HSE06 predicts that a two-dimensional (2D) nanosheet of S1 Se1 Sn1 (Cm) (1 layer) (remark: doubtful) has an ionization potential of 6.6 eV.

revTPSS predicts that a (0 1 0) slab of aluminum orthotantalate (AlTaO4) (C2/c) (15.0 Å film) has an ionization potential of 7.0 eV.